Calculated properties

formula  space group  system  method  remark  E_surf [J/m²]
(110) half-Heusler MgPdSb surface  F-43m, cubic  11.1 Å thin film  r2SCAN  -  0.9
SrIn2I4  C2/m  (001) surface, 16.4 Å film  r²SCAN+D4  -  0.1
(110) D03-type V3Al surface  -  4.2 Å thin film  vdW-DF-C09  doubtful: it includes the strain energy of another functional's geometry  2.5
PtAu  Cmmm  (100) surface, 6.9 Å film  r²SCAN+SOC  -  1.9
(101) IrRh2Al3 surface  P4/mmm, tetragonal  11.3 Å thin film  r²SCAN+SOC  doubtful: it includes the strain energy of another functional's geometry  2.6
(010) Sc2AlNbO7 surface  Cm, monoclinic  4.4 Å thin film  SevenNet-l3i5 (machine-learned potential)  -  1.2
Y3Au2Ga  P4/mmm  (110) surface, 7.5 Å film  PBEsol  -  1.2
(100) LaSnO surface  P4/nmm, tetragonal  8.1 Å thin film  LDA  doubtful: it includes the strain energy of another functional's geometry  0.7
RhPtCu2  R3m  (11-20) surface, 6.6 Å film  r²SCAN+SOC  doubtful: it includes the strain energy of another functional's geometry  2.1
(010) Sn5Se6 surface  C2/m, monoclinic  6.1 Å thin film  SevenNet-l3i5 (machine-learned potential)  -  0.5
(110) Sn5S6 surface  C2/m, monoclinic  11.8 Å thin film  MACE-MPA-0 (machine-learned potential)  doubtful: the cells may differ in a second way, such as a distortion that only some of them made, so their differences needn't come from the stated change  0.1
(100) BaCuBiAs surface  P4/nmm, tetragonal  6.5 Å thin film  PBEsol  -  0.7